Calculated properties

We ran WC on C2SiGe5 [Pm] (remark: doubtful: it includes the strain energy of another functional's geometry) and found that its formation energy referenced to the Pmmn phases of CSi₃ and CGe₃ is 4.616 meV atom⁻¹.

We ran DFT-r2SCAN on Cl substituting for O in PtCoO2 [R-3m] (1 in 14) and found that its substitutional energy is 4.07 eV.

We ran LAK on BiTeS₂O [#129] and found that its density of electronic states g(E) within roughly 0.4 eV on either side of the Fermi level is 0.156 states/eV per atom.

We ran r²SCAN+D3(BJ) on a neutral V_N center (site 2 of 2) in Hf₈C₃N₃S₂ [#164] (48 atoms per supercell) and found that its density of electronic states g(E) within roughly 0.4 eV on either side of the Fermi level is 0.298 states/eV per atom.